Simulation summary

Compound, Symmetry, Theory, Remark, Bulk elastic modulus [GPa]
MgSb2F8, C2/m, rVV10, -, 50
RbAg3Te2, "C2/m, #12", r²SCAN, -, 13
La2AsTe, "P4/mmm, #123", PBEsol, -, 68
W3Ta2MoAl2, Pm, PET-OMAD-S (machine-learned potential), -, 216
YScAs, "P4/nmm, #129", PET-MAD-S 1.6 (machine-learned potential), -, 77
HfZrCoSi2, I-4m2, r²SCAN, -, 142
YTaN2O, Pmc21, PBEsol, -, 217
In2Ga4PAs5, "P3m1, #156", PBEsol, -, 64
Y3Cu2Au, "P4/mmm, #123", PBEsol, -, 84
BaCa2Br6, "P-31m, #162", PET-OMat-S (machine-learned potential), -, 19
PtPdAgGa, "P4mm, #99", PBEsol, -, 174
In6Ga2PtO8, Fm-3m, HSE06, -, 145
CaYSe2, P4/mmm, HSE06, -, 68
Ga3NPAs, Imm2, PET-OMAD-S+D3(BJ) (machine-learned potential), -, 102
VSnSe4, P-1, rVV10, doubtful: it relaxed to a cell whose proportions differ from the given one's by over 8%, 40
Ca6HfSe5S3, "Fmm2, #42", PET-OMAD-S (machine-learned potential), -, 48